Task: estimate the DFT (r2SCAN) result for Ba2 Ge1 O10 Si3 [#4] (absolute temperature 300 K).
Answer: frequency at which the normalised accumulated lattice thermal conductivity reaches 50% 49 1/cm and frequency at which the normalised accumulated lattice thermal conductivity reaches 90% 368 1/cm

Q: What does DFT (r2SCAN) give for Cu1 Mg1 O2 [#67]?
A: The O rms displacement from equilibrium along a, ⟨u_a²⟩^(1/2), at 298 K is 0.073 angstrom, the √⟨u_b²⟩ of O at 298 K is 0.066 angstrom and the r.m.s. amplitude of thermal vibration of O along the c-axis at T = 298 K is 0.074 angstrom.

Task: estimate the HSE06 + SOC result for electron carriers in hexagonal lanthanum oxysulfide.
Answer: thermoelectric power (TEP) at 600 K with doping of 1e+18 per cubic centimetre -653 μV K⁻¹, thermoelectric power (TEP) at 600 K with doping of 1e+19 per cubic centimetre -455 μV K⁻¹, thermoelectric power (TEP) at 600 K with doping of 1e+20 per cubic centimetre -267 μV K⁻¹ and thermoelectric power (TEP) at 600 K with doping of 1e+21 per cubic centimetre -125 μV K⁻¹

Q: What does DFT (r2SCAN) give for Ba4 Bi3 [#220]?
A: The (1/ρ)(dρ/dT) at 300 K is 0.34 % per K, the volume resistivity at 77 K is 47 μΩ cm, the electrical resistivity ρ at 300 K of a 8 nm wire oriented along the most favourable of the three axes is 280 μΩ cm, the current-weighted electron mean free path at 300 K is 4.1 nm, the Drude momentum relaxation time at 300 K is 9.5 fs and the electronic thermal conductivity LσT at 300 K (Wiedemann–Franz) is 3.6 W/mK.

Task: estimate the HSE06 + SOC result for electron carriers in Cu2 Ga1 In1 Se4 [#121].
Answer: thermoelectric power (TEP) at 300 K with doping of 1e+18 per cubic centimetre -203 μV K⁻¹, thermoelectric power (TEP) at 300 K with doping of 1e+19 per cubic centimetre -68 μV K⁻¹ and thermoelectric power (TEP) at 300 K with doping of 1e+20 per cubic centimetre -33 μV K⁻¹

Q: What does DFT (r2SCAN) give for Ge3 Mg2 O8 [#12]?
A: The highest longitudinal-optic (LO) polar mode frequency is 782 1/cm.

Task: estimate the r2SCAN+U result for Al1 O4 W1 [#65] (absolute temperature 300 K).
Answer: frequency at which the normalised accumulated lattice thermal conductivity reaches 50% 98 1/cm and frequency at which the normalised accumulated lattice thermal conductivity reaches 90% 304 1/cm

Task: estimate the r2SCAN+U and HSE06 result for Co1 O24 P6 Sn2 Ti3 [#1] (remark: signs depend on the cell's orientation).
Answer: piezoelectric strain coefficient d21 0.6 pC/N, piezoelectric strain coefficient d22 -0.5 pC/N, piezoelectric strain coefficient d23 0.0 pC/N, piezoelectric strain coefficient d24 -5.4 pC/N, piezoelectric strain coefficient d25 -0.3 pC/N and piezoelectric strain coefficient d26 -0.3 pC/N